Within LDA, Al2PAs [R3m, #160] is found to have a static dielectric constant of 10.9.

CdIn2Te4 [I-4] (on the lattice of CdGa2Te4) was studied in LDA (remark: doubtful), where its static dielectric constant equals 14.9.

rocksalt BaSe [Fm-3m, #225] was studied in PBEsol, where its static dielectric constant equals 13.6. In the lab, it shows a static permittivity of 10.7.

Within PBEsol, cinnabar-type HgSe (+1.5% biaxial strain in the (10-10) plane) (remark: doubtful) is found to have a static dielectric constant of 29.8. In the lab, unstrained HgSe (F-43m) shows a static permittivity of 25.6 (reflectivity).